Calculated properties

crystal, space group, system, functional, remark, ionization potential [eV]
B4CO4, -, "(110) film, about 12 Å thick (on the ordered crystal's own axes), with S for the outermost O", HSE06, -, 6.88
VAlO3, P21/m, "(100) surface, 14.7 Å film", vdW-DF2, not the ground state, 5.00
Mg2Cd3Te5, C2, "(100) surface, 5.1 Å film", r2SCAN, -, 5.87
calcium beryllium nitride (CaBe2N2), "I4/mcm, no. 140", "(100) slab, d_slab = 11.1 Å", r2SCAN+D4, -, 5.36